1. Ni3AuSi6 (No. 166), r²SCAN geometry: r2SCAN + Boltzmann transport with a constant mean free path (remark: this method missed its lab check; so anisotropic that a polycrystal's value can lie far from the mean) nH(295 K) from the magnitude of the mean Hall coefficient 2.77 ×10²² cm⁻³, Hall mobility per nm of mean free path at 295 K 1.27 cm²/Vs
2. dissociative electron attachment to gas-phase SnF3Cl yielding SnF3⁻ + Cl: CCSD(T)//ωB97X-D3(BJ) (remark: not checked against measurements) Eth (thermochemical, 0 K) -0.55 eV